DFT results

Task: estimate the optB88-vdW//rev-vdW-DF2 result for *H₂O → *OH + *H on theta-CuAl₂(001) (Al-terminated) (remark: the same calculation in rev-vdW-DF2 missed its lab check).
Answer: activation barrier from the adsorbed reactant 0.29 eV and energy of the transition state relative to the gas-phase reactant -0.30 eV

Task: estimate the optB88-vdW//rev-vdW-DF2 result for the H-transfer step from adsorbed CH₃CHCH₂ to the Mo(110) surface, CH₃CHCH₂* → CH₃CCH₂* + H* (remark: the same calculation in rev-vdW-DF2 missed its lab check).
Answer: activation barrier from the adsorbed reactant 0.47 eV and energy of the transition state relative to the gas-phase reactant -1.16 eV

Q: What does optB88-vdW//rev-vdW-DF2 give for Mo(NH₃)(PF₃)₂* dissociation to Mo(NH₂)(PF₃)₂* and H* on the Mo/N termination of β-Mo₂N(001) (remark: the same calculation in rev-vdW-DF2 missed its lab check)?
A: The activation barrier from the adsorbed reactant is 0.94 eV.

Task: estimate the rev-vdW-DF2 result for the reaction chd* → cyclo[CH2CHCHCHCHCH]* + H* on Ir(111) precovered with 11.6 F per nm² (1.03 nm² cell, chd: 1,3-cyclohexadiene) (remark: this method missed its lab check on clean surfaces' barriers).
Answer: activation barrier from the adsorbed reactant 0.37 eV and energy of the transition state less that on the clean surface, both relative to the gas -0.62 eV